| Formula | System | Theory | Remark | Highest harmonic frequency from a partial Hessian of the defect atoms only [cm⁻¹] | Bader charge on that F atom [e] |
|---|---|---|---|---|---|
| F on O's site in amorphous InGaZnO4 of low density (5.53 g/cm³) | charge +1, as a fluoride ion, with F bonded to In at 2.17 Å, In at 2.27 Å, Zn at 2.35 Å | DFT-r2SCAN | a learned potential made the glass | 336 | -0.80 |